SiF₃N(CH₃)₂* on Si-terminated t-MoSi₂(112)
functional: rev-vdW-DF2
remark: this method missed its lab check on binding energies
harmonic ΔG_ads at 200 °C, 10 Pa: 0.58 eV
harmonic ΔG_ads at 300 °C, 10 Pa: 0.86 eV
harmonic ΔG_ads at 400 °C, 10 Pa: 1.13 eV

low-density amorphous structure of InGaZnO₄ at 5.24 grams per cubic centimetre, Zn atom (neighbours O at 1.87, 1.91 and 1.93 Å; nearest metal Ga at 3.16 Å; 2.49 Å from the defect) at interstitial H (charge 0; as H on metal; nearest metals Zn at 1.7 Å, In at 2.2 Å, Zn at 2.5 Å, Ga at 2.8 Å and In at 3.1 Å)
functional: LAK on r2SCAN geometries
remark: a learned potential made the glass; the structure isn't a minimum in HSE06; the isotropic part lacks core polarization; this form is never the stable one in HSE06
a_iso(⁶⁷Zn): -8.0 MHz
principal value of A(⁶⁷Zn) with the smallest magnitude: -7.3 MHz
principal ⁶⁷Zn HFCC (middle in magnitude): -8.0 MHz
principal value of A(⁶⁷Zn) with the largest magnitude: -8.6 MHz

gas-phase dissociation TiCl3(NHtBu) → TiCl2(NHtBu) + Cl
functional: r2SCAN-D4//ωB97X-D3(BJ)
remark: not checked against measurements
bond dissociation energy at 0 K: 4.36 eV

the gas-phase dissociation PtHMe3 → PtMe3 + H
functional: CCSD(T)//ωB97X-D3(BJ)
remark: not checked against measurements
bond dissociation energy at 0 K: 2.40 eV

gas-phase dissociative electron attachment e⁻ + AlMe(OtBu) → AlMe + OtBu⁻
functional: r2SCAN-D4//ωB97X-D3(BJ)
remark: not checked against measurements
thermochemical threshold E_th(0 K): 1.87 eV

amorphous 10:1:1 indium-gallium-zinc oxide, In atom (neighbours O at 2.06, 2.15, 2.20 and 2.23 Å; H at 1.93 Å; nearest metal Zn at 2.95 Å; 1.87 Å from the defect) at an O vacancy holding two H (charge +2; as one H on metal and a hydroxyl; the missing O was bonded to 3 In and 1 Zn; nearest metals In at 1.9 Å, In at 2.3 Å, Zn at 2.6 Å, In at 2.8 Å and In at 3.4 Å)
functional: r2SCAN ΔSCF
remark: not checked against measurements; a learned potential made the glass; without the cell's charged background, about 0.2 eV higher per unit of positive charge
core-electron binding energy shift ΔCEBE of In 3d from the In mean in the defect-free film: 0.19 eV

reaction Ta(HBr)N* → TaN* + HBr* on N-terminated ε-TaN(10-11)
functional: rev-vdW-DF2
remark: this method missed its lab check; further bonds break past the saddle
energy barrier for the surface reaction from the adsorbed initial state: 0.80 eV

gaseous HfF2(NMe2), name: (dimethylamido)difluorohafnium
functional: ωB97M-V//ωB97X-D3(BJ)
remark: not checked against measurements
VIE: 7.04 eV
adiabatic ionization potential: 6.81 eV
EA (vertical): 0.69 eV
adiabatic electron affinity: 0.73 eV
vertical detachment energy (VDE) of the anion: 0.79 eV

gaseous CHBr⁻, doublet, anion of: bromomethylene
functional: ωB97X-D3(BJ)
zero-point energy: 0.269 eV

dipolar dissociation (DD) channel e⁻ + SO₂F₂ → F⁻ + [SO₂F]⁺ + e⁻ (gas phase)
functional: r2SCAN-D4//ωB97X-D3(BJ)
remark: not checked against measurements
thermochemical threshold E_th(0 K): 11.78 eV

Al occupying a Si site at the coincidence-site-lattice Σ5 (310)[001] symmetric tilt boundary in fluorite NiSi₂, Γ = 1/0.92 atoms/nm²
functional: RPBE
remark: not checked against measurements
E_seg at the most stable segregation site, relative to a substitutional site in bulk NiSi₂ (negative if bound): 0.00 eV

P_Ir defect 0.6 Å beneath the Si-terminated (011) surface of IrSi, axis convention b < a < c, P relaxes away from the substitutional site
functional: rev-vdW-DF2
h_P above the clean-surface top atomic plane: 0.79 Å
shift of P from its lattice site: 1.55 Å
P–Si NN distance: 2.33 Å
P–Ir NN distance: 2.35 Å
Bader effective charge of P: -0.55 e
largest shift in a host atom's position: 0.92 Å

RhSi [Pnma], randomly placed Si vacancies, 6.0 per 100 lattice sites, or 12% of the Si sites, atoms at rest, averaged over directions
functional: PBEsol + Kubo-Greenwood
remark: not checked against measurements; may be somewhat high, as the method gives the perfect crystal a resistivity too; the host has few or slow carriers, so it may be off severalfold; a cell changed shape, which a film might not allow
residual electrical resistivity: 183 μΩ-cm
ρ_res/c (c = defect concentration): 30 μΩ cm per % of sites

B₂H₆ on a TiN(111) slab whose next N layer is fully exchanged for O, adsorbed without dissociation, 1.08/nm²
functional: r2SCAN+rVV10
remark: an idealized termination
surface deformation energy: 0.00 eV
ΔE_def of the adsorbate: 0.00 eV
interaction energy between the deformed adsorbate and the deformed surface: -0.25 eV
E_ads,nl (nonlocal dispersion part of the adsorption energy): -0.19 eV

substrate-free Hf₀.₅Zr₀.₅O₂ film 8 cation layers thick, cut parallel to the (100) plane of the tetragonal P42/nmc crystal, indexed with a = 3.6 Å, b = 3.6 Å, c = 5.2 Å, alternating Hf/Zr layers, coverage of 4 H₂O per 37 Å² surface cell on each side
functional: r2SCAN+rVV10
remark: not checked against measurements; some molecules are loosely bound and turn easily; sensitive to the arrangement of H; the k-mesh can miss a band edge
ionisation energy I (mean of top and bottom faces): 7.34 eV
electron affinity χ (two-surface average): 2.46 eV
theoretical band gap (counting any surface states): 4.88 eV

self-diffusion of silver along the Σ5 (210)[001] symmetric tilt boundary in fcc silver
functional: RPBE
remark: the same calculation in r2SCAN missed its lab check
formation energy of an Ag vacancy, E_f^vac: 0.16 eV
E_f(Ag_i): 0.28 eV